Simulation summary

HSE06 hybrid DFT gives BaSrAlSbO6 in F-43m a calculated VBM–CBM gap of 3.66 eV.